Calculated properties

At the r2SCAN+DMFT at 600 K with no U on the anions level, molybdenum(III) oxide (Mo₂O₃) (space group Pbcn) (double counting: following, bands: r2scan, kelvin: 600) shows a spectral weight on magnetic ions normalised to the total at the poorer edge of the DMFT energy gap, assigned 0 if there is no gap or a broad band sets it of 0.00 %. At the r2SCAN+rVV10 level, SnZnAg₂S₃ (space group Ima2) shows a volume of 21 Å³/atom.